First-principles data

We ran r2SCAN meta-GGA on dihafnium silicide (Hf2Si) (I4/mcm) (partner: MgO(001)) and found that its work of adhesion to MgO(001) (r2SCAN) is 1.31 J m⁻² and its r2SCAN adhesion-to-cohesion ratio on the (001) surface of MgO is 0.27.